At the DFT-r2SCAN level, CoNi$_{2}$ (Cmcm, orthorhombic) shows a theoretical density of 9.23 g cm⁻³, an energy above the convex hull of competing phases of 18 meV atom⁻¹, an E$_{coh}$ per atom of 4.68 eV per atom and a total density of states (TDOS) at E$_{F}$ of 0.91 per eV per atom.
According to r2SCAN+rVV10, OsTeS (P213) has a theoretical density of 10.54 g cm⁻³, an energy above the convex hull of competing phases of 84 meV atom⁻¹ and an E$_{coh}$ per atom of 4.93 eV per atom.
According to DFT-r2SCAN, Na$_{6}$Li$_{2}$MnO$_{6}$ (R$\bar{3}$, rhombohedral) has a theoretical density of 3.01 g cm⁻³, an energy above the convex hull of competing phases of 223 meV atom⁻¹ and an E$_{coh}$ per atom of 3.51 eV per atom.
According to r2SCAN+rVV10, HfTe8 (P-31m) has a theoretical density of 6.61 g cm⁻³, an energy above the convex hull of competing phases of 77 meV atom⁻¹ and an E$_{coh}$ per atom of 3.23 eV per atom.
At the DFT-r2SCAN level, MgAl$_{2}$SiN$_{4}$ (Pc, monoclinic) shows a theoretical density of 3.22 g cm⁻³, an energy above the convex hull of competing phases of 27 meV atom⁻¹ and an E$_{coh}$ per atom of 5.57 eV per atom.
At the DFT-r2SCAN level, Cs2ZrW3O12 (P4332) shows a theoretical density of 6.41 g cm⁻³, an energy above the convex hull of competing phases of 6 meV atom⁻¹ and an E$_{coh}$ per atom of 6.24 eV per atom.
At the DFT-r2SCAN level, Ni2ZnGe (Fm-3m) (no spin) shows a theoretical density of 8.99 g cm⁻³, an E$_{coh}$ per atom of 3.87 eV per atom and a total density of states (TDOS) at E$_{F}$ of 0.442 per eV per atom.
According to DFT-r2SCAN, CoFe$_{4}$Te$_{4}$ (I4, tetragonal) has a theoretical density of 7.24 g cm⁻³, an energy above the convex hull of competing phases of 75 meV atom⁻¹, an E$_{coh}$ per atom of 3.68 eV per atom and a total density of states (TDOS) at E$_{F}$ of 0.16 per eV per atom.
According to DFT-r2SCAN, Sc$_{4}$Zr$_{9}$S$_{24}$ (C2/m, monoclinic) has a theoretical density of 3.35 g cm⁻³, an energy above the convex hull of competing phases of 23 meV atom⁻¹ and an E$_{coh}$ per atom of 5.61 eV per atom.
At the PBE0 level, GdAl23Ge6O48 (Pm) shows a theoretical density of 4.24 g cm⁻³ and an energy above the convex hull of competing phases of 34 meV atom⁻¹.
According to DFT-r2SCAN, Tl$_{9}$GaTi$_{3}$O$_{12}$ (P1, triclinic) has a theoretical density of 7.63 g cm⁻³, an energy above the convex hull of competing phases of 18 meV atom⁻¹ and an E$_{coh}$ per atom of 4.60 eV per atom.
According to r2SCAN+rVV10, Cu2CdSiS4 (P-1) has a theoretical density of 4.14 g cm⁻³, an energy above the convex hull of competing phases of 96 meV atom⁻¹ and an E$_{coh}$ per atom of 3.88 eV per atom. Measurements on Cu2CdSiS4 (orthorhombic, Pmn21) find a density of 4.27 g/cm³ (X-ray density).
At the DFT-r2SCAN level, Cu$_{3}$Mg$_{2}$TaO$_{6}$ (C2/m, monoclinic) shows a theoretical density of 6.08 g cm⁻³, an energy above the convex hull of competing phases of 22 meV atom⁻¹ and an E$_{coh}$ per atom of 5.44 eV per atom.
At the r2SCAN+rVV10 level, Li2BaSnTe4 (I-42m) shows a theoretical density of 4.88 g cm⁻³ and an E$_{coh}$ per atom of 3.43 eV per atom.
At the DFT-r2SCAN level, Au$_{2}$Al$_{3}$O$_{6}$ (P$\bar{6}$2m, hexagonal) shows a theoretical density of 7.41 g cm⁻³, an energy above the convex hull of competing phases of 92 meV atom⁻¹, an E$_{coh}$ per atom of 5.35 eV per atom and a total density of states (TDOS) at E$_{F}$ of 0.27 per eV per atom.
According to DFT-r2SCAN, YOBr (yttrium oxybromide) (C2/m, monoclinic) has a theoretical density of 4.58 g cm⁻³ and an E$_{coh}$ per atom of 5.93 eV per atom.